fcc Cu Σ5(210)[001] symmetric tilt grain boundary with substitutional Mg, GB coverage of one Mg atom per 0.14 nm², uniaxial strain along the GB normal at 0 K with no lateral strain, 30-site bicrystal supercell, shortest dimension 3.6 Å, 12 Å between GBs, zero strain at the solute-free bicrystal length, positive in tension | DFT-PBEsol | σn at ε = 0% -6.6 GPa | σn at ε = 3% -0.8 GPa | σn at ε = 6% 4.1 GPa | σn at ε = 9% 8.3 GPa | σn at ε = 12% 11.4 GPa | σn at ε = 15% 12.9 GPa